DFT results

monoclinic PdBa6N in No. 12 was studied in r2SCAN meta-GGA, where its enthalpy of formation equals -0.34 eV atom⁻¹.
rhombohedral Cu3Sr in No. 166 was studied in r2SCAN+rVV10 (remark: doubtful: it includes the strain energy of another functional's geometry), where its enthalpy of formation equals -0.04 eV atom⁻¹.